Computed values

With rSCAN, we obtain for CsRbLi4AsP [Pmm2, orthorhombic] a formation energy of -0.65 eV per atom.

With SevenNet-l3i5+D3(BJ) (machine-learned potential), we obtain for BaTiNb2O8 [C2/m, monoclinic] a bulk modulus of 37 GPa.

With DFT (PBEsol), we obtain for B2AsBi [P-4m2, tetragonal] a volume of 16.7 Å³ per atom.

With hybrid DFT (HSE06), we obtain for TiW3CN3 [Amm2, orthorhombic] a formation energy of -0.59 eV per atom.

Calculations on ordered Ge0.5Si0.5C [P-6m2, hexagonal] (under 1.5 GPa) with r2SCAN+D3(BJ) yield a lattice constant a of 3.140 Å, a lattice constant c of 6.701 Å, a density of 3.619 g/cm³, a mean distance to the nearest neighbour of 1.813 Å, a shortest distance from C to its first shell of neighbours of 1.813 Å and a longest distance from C to its first shell of neighbours of 1.813 Å.

Calculations on La2ZrN3 [P-3m1] with PET-OMAD-S (machine-learned potential) yield a bulk modulus of 149 GPa.

Calculations on SrLa2Ga3 [P4/mmm, tetragonal] with MACE-MPA-0 (machine-learned potential) yield a formation energy of -0.50 eV per atom.

With r2SCAN+SOC, we obtain for V2CGe [R3m, rhombohedral] a formation energy of -0.53 eV per atom.

Calculations on SbSeO [I4/mmm, tetragonal] with MACE-MPA-0 (machine-learned potential) yield a lowest optical phonon at the zone centre (negative if imaginary) of -66.64 cm⁻¹.

Calculations on Ni5SbTe2 [I4/mmm, tetragonal] with PBEsol+DMFT yield a largest lasting moment of a d shell in the paramagnet of 0.083 μB, a largest instantaneous moment of a d shell of 0.985 μB and a mass enhancement of the quasiparticles of 1.371.

Calculations on HfSnS4 [P3m1, trigonal] with rev-vdW-DF2 yield a volume of 22.6 Å³ per atom.

Calculations on V3S2 [I4/mmm, tetragonal] with r2SCAN+rVV10 yield a volume of 14.6 Å³ per atom.